Calculated properties

With DFT-PBEsol, we obtain for the neutral point defect V<sub>O</sub> in ClCuIO<sub>2</sub>Sr<sub>2</sub> (I4mm) (35-atom host supercell, chemical potentials taken from the elemental phases) an E<sub>f</sub> of 2.63 eV.
With DFT-PBEsol, we obtain for the neutral point defect V<sub>Sn</sub> in Ba<sub>2</sub>CaSnTe<sub>4</sub> (P2/m) (32-atom host supercell, chemical potentials taken from the elemental phases) an E<sub>f</sub> of 2.50 eV.